DFT results

Q: What does optB88-vdW//rev-vdW-DF2 give for Al(CH3)2 adsorbed on Al/Ni-terminated NiAl(110) precovered with 1.2 iPr-dad per nm² (1.64 nm² cell, iPr-dad: 1,4-diisopropyl-1,4-diazabutadiene) (remark: the same calculation in rev-vdW-DF2 missed its lab check on clean surfaces)?
A: The formation energy referenced to solid Al and gas-phase CH4 and H2 is -0.10 eV.

Task: estimate the HSE result for O_i near the SiO2/Si0.75Ge0.25(110) interface, Si0.75Ge0.25 strained to Si (9.2 Å into the Si0.75Ge0.25 from interface 2, bonded to 2 Si at charge 0, Fermi level at the VBM of Si0.75Ge0.25, against O2 molecules) (remark: one site in one model; not checked against measurements).
Answer: defect formation energy in charge state 0 -2.67 eV

Q: What does r²SCAN+rVV10//rev-vdW-DF2 give for F-precovered Ir(211) (12.8 F per nm²) with adsorbed CHOH (supercell area of 1.09 nm²) (remark: the same calculation in rev-vdW-DF2 missed its lab check on clean surfaces)?
A: The formation energy (gas-phase references: CH4, H2O, H2) is 0.78 eV and the adsorption energy penalty vs. the clean surface (positive = weaker binding) is 0.31 eV.

Q: What does RPBE//rev-vdW-DF2 give for CoCl adsorbed on Si-terminated CoSi2(111) precovered with 6.3 I per nm² (supercell area of 1.12 nm²) (remark: the same calculation in rev-vdW-DF2 missed its lab check on clean surfaces; the layer has a lower arrangement that the search missed)?
A: The formation energy referenced to solid Co and gas-phase HCl and H2 is -0.30 eV and the adsorption energy penalty vs. the clean surface (positive = weaker binding) is 0.65 eV.

Task: estimate the HSE result for Al_Zr defect near the interface between amorphous ZrO2 and the amorphous Al2O3 beneath it (0.7 Å into the amorphous ZrO2 from interface 1, at a site bonded to 7 O, Fermi level at the VBM of amorphous ZrO2, against fcc Al and hcp Zr) (remark: one site in one model; not converged with the cell's size; a hybrid's energy for a metal is a doubtful reference; not checked against measurements).
Answer: defect formation energy in charge state 0 3.78 eV

Q: What does r²SCAN give for Ga on Si's site near the interface of amorphous SiO2 on amorphous InGaZnO4 (model 2) (2.8 Å into the amorphous SiO2 from interface 1, at a site bonded to 4 O, Fermi level at the VBM of amorphous InGaZnO4, against α-Ga and Si) (remark: one site in one model; not checked against measurements)?
A: The defect formation energy in charge state -1 is 5.77 eV.

Task: estimate the HSE result for an interface-adjacent O vacancy for o-HfO2(100) on a-Al2O3 (5.1 Å into the amorphous Al2O3 from interface 2, at a site bonded to 3 Al, Fermi level at the VBM of orthorhombic HfO2, against O2 molecules) (remark: one site in one model; a lower structure may be missing; not checked against measurements).
Answer: defect formation energy in charge state +2 -0.25 eV

Task: estimate the r²SCAN+rVV10//rev-vdW-DF2 result for SiH3SiH2SiH2 adsorbed on the Si-precovered (13.7 nm⁻²), Co/Si-terminated (100) surface of CoSi (supercell area of 1.17 nm²) (remark: the same calculation in rev-vdW-DF2 missed its lab check on clean surfaces; the slab's lower magnetic state isn't used).
Answer: formation energy ΔE_f with respect to gaseous SiH4 and H2 -0.94 eV